## InSn in P21/m
r2SCAN results
formation energy relative to the convex hull: 76 meV atom⁻¹

## Dy3Co11B4 in P6/mmm
r2SCAN results
formation energy relative to the convex hull: 32 meV atom⁻¹
total density of states (TDOS) at E$_{F}$: 0.47 per eV per atom
Sommerfeld constant without mass enhancement: 19.8 mJ/(mol K²)

## In$_{2}$Sn in Fm$\bar{3}$m, No. 225
r2SCAN results
formation energy relative to the convex hull: 68 meV atom⁻¹

## Sr3TiTa2O9 in C2/m
r²SCAN+U results
formation energy relative to the convex hull: 23 meV atom⁻¹

## Ca$_{5}$Sb$_{2}$P in Pnma, No. 62
r²SCAN+rVV10 results
formation energy relative to the convex hull: 0.0 meV atom⁻¹
crystal binding energy relative to isolated atoms: 3.78 eV atom⁻¹
crystallographic density D$_{x}$: 3.46 g/cm^3
DFT+SOC formation energy: -1.255 eV atom⁻¹

## Mg$_{2}$In$_{8}$Sn in P4/mmm, No. 123
r2SCAN results
formation energy relative to the convex hull: 60 meV atom⁻¹

## AcAsSe in P4/nmm, No. 129
r²SCAN+rVV10 results
formation energy relative to the convex hull: 89 meV atom⁻¹

## La$_{2}$GeSi in C2/m, No. 12
r2SCAN results
formation energy relative to the convex hull: 14 meV atom⁻¹
crystal binding energy relative to isolated atoms: 4.98 eV atom⁻¹
total density of states (TDOS) at E$_{F}$: 0.60 per eV per atom
Sommerfeld constant without mass enhancement: 5.68 mJ/(mol K²)

## La$_{2}$Ag$_{2}$Al in C2/m, No. 12
r2SCAN results
formation energy relative to the convex hull: 52 meV atom⁻¹
total density of states (TDOS) at E$_{F}$: 0.91 per eV per atom
Sommerfeld constant without mass enhancement: 10.70 mJ/(mol K²)

## BaMgBiSb in I4/mmm, No. 139
r²SCAN+rVV10 results
formation energy relative to the convex hull: 0.0 meV atom⁻¹

## Ag2RhV2Se6 in P-1
r2SCAN results
formation energy relative to the convex hull: 41 meV atom⁻¹
crystal binding energy relative to isolated atoms: 3.84 eV atom⁻¹
crystallographic density D$_{x}$: 5.92 g/cm^3

## monoclinic Rb₂TcS₃ in C2/m
r²SCAN+rVV10 results
formation energy relative to the convex hull: 82 meV atom⁻¹
crystal binding energy relative to isolated atoms: 3.93 eV atom⁻¹
crystallographic density D$_{x}$: 3.38 g/cm^3